[r2SCAN+rVV10] alpha-Cl₃Tc, Se_Cl center (site 2 of 3), 1 out of 18: unit cell dimension a = 10.29 Å, c-axis lattice parameter = 19.56 Å, avg. dopant–NN distance (2 neighbors) = 2.501 Å, relative change in volume per atom = -1.298 %
[HSE06 hybrid DFT] tetragonal GaScY (100) surface (space group P4/nmm), 10.6 Å slab: computed bandgap energy = 0.0 eV
[r2SCAN meta-GGA] hexagonal Co₃Ta (0001) surface (space group P6₃/mmc), 8.2 Å slab: magnetic moment per atom = 0.6 Bohr magnetons per atom
[r2SCAN+rVV10] orthorhombic LaNi₂Zn₅ (010) surface (space group Immm), 7.2 Å slab: density of electronic states g(E) within roughly 0.2 eV on either side of the Fermi level = 0.518 states/eV per atom
[optB86b-vdW] monoclinic O₅SnW (space group C2), Al_Sn center, 1 out of 4 (remark: doubtful: it includes the strain energy of another functional's geometry): substitution energy = -1.5 eV
[HSE06 hybrid DFT] monoclinic GaIn₇P₇Sb (space group Cm), neutral Pᵢ center, simulation box of 32 atoms: computed widest gap in the density of states around EF = 0.254 eV, computed energy gap between occupied and unoccupied states = 0.000 eV
[DFT-LDA] hexagonal AsAuCa (112̄0) surface (space group P6₃mc), 4.4 Å slab: EA = 3.9 eV
[HSE06 hybrid DFT] rhombohedral C₅Ti₄W₄ (space group R3m), P_C center (site 2 of 3), 1 out of 10: density of electronic states g(E) within roughly 0.4 eV on either side of the Fermi level = 0.336 states/eV per atom
[GGA-PBEsol] infinite-layer CuO₂Sr (space group P4/mmm), Ga_Cu center, 1 out of 8: substitution energy = -1.9 eV
[r2SCAN meta-GGA] rhombohedral CuMg₃Y₂ (space group R3̄m), Lu_Y center, 1 out of 8: unit cell dimension a = 5.840 Å, c-axis lattice parameter = 14.08 Å, avg. dopant–NN distance (16 neighbors) = 3.428 Å, relative change in volume per atom = -0.638 %
[r2SCAN+SOC] tetragonal Ba₂GaSr (110) surface (space group P4/mmm), 14.5 Å slab: work function Φ = 2.5 eV
[r2SCAN+SOC] Mg3RhGa2 (space group Immm), (001) surface, 7.7 Å film (remark: doubtful: it includes the strain energy of another functional's geometry): surface energy per unit area = 0.8 J/m2